## amorphous SiO2 film surface with an areal OH density of 4.1/nm², reaction C4H12NSi* + H2O → C4H13NOSi + H* at a full inhibitor layer of bis(dimethylamino)dimethylsilane (bound by SiMe2(NMe2)2 + H* → SiC4H12N* + C2H7N; 2.1 per nm²), 1.45 nm² cell
r²SCAN+rVV10 results
remark: one patch of a glass that a learned potential made; the slab has a lower form
interatomic distance across the newly formed H–O bond in the relaxed product: 1.04 Å